First-principles data

Q: What does DFT (LDA) give for Au3Mg4 [I4/mmm, tetragonal] (remark: doubtful: it includes the strain energy of another functional's geometry)?
A: The E_form is -0.44 eV atom⁻¹.

Q: What does DFT-HSE06 give for Ca3SnF2 [Cmcm, orthorhombic] (external pressure of 1 GPa)?
A: The theoretical VBM–CBM gap is 1.51 eV.